First-principles data

r²SCAN run on the Σ3 (110)/(114)[1-10] asymmetric tilt grain boundary in CsCl-type RhAl finished: r_max of interstitial sites (site centre to nearest nucleus) = 2.08 Å
r²SCAN run on (10-12) twin boundary in WC-type TaN finished: r_max of interstitial sites (site centre to nearest nucleus) = 2.19 Å
r²SCAN run on the asymmetric 48.6° grain boundary (2 -5 0)/(-14 -1 8) (Σ87) in L12 Al3Sc finished: r_max of the interstitial voids (to the nearest nucleus) = 2.35 Å
r²SCAN run on asymmetric 52.2° grain boundary (3 -4 0)/(2 -11 10) (Σ75) in fcc Au (remark: may depend on the cell's size) finished: r_max of the interstitial voids (to the nearest nucleus) = 2.32 Å